Calculated properties

| compound | space group | system | method | density of states within about 0.2 eV of the Fermi energy [states/eV per atom] |
|---|---|---|---|---|
| Au5Ag | C2/m, No. 12 | (110) surface plane, film thickness 5.4 Å | DFT-PBEsol | 0.257 |
| HfZr3 | P63/mmc, No. 194 | - | DFT-PBEsol | 0.933 |
| TaSTe | I-4m2 | (001) surface, 10.4 Å film | DFT-PBEsol | 0.335 |
| ZrV2CN2 | P3m1, No. 156 | (11-20) surface plane, film thickness 6.1 Å | DFT (r2SCAN) | 0.443 |
| Ni2CuSn | Ama2, No. 40 | (100) surface plane, film thickness 8.5 Å | DFT (r2SCAN) | 0.630 |
| AuSn2 | Pbca, No. 61 | (100) surface plane, film thickness 10.4 Å | DFT (LDA) | 0.422 |
| NbIrSi | Pnma, No. 62 | (100) surface plane, film thickness 6.4 Å | PW91 | 0.539 |
| Zr2NbMoC4 | C2/m, No. 12 | - | DFT (r2SCAN) | 0.354 |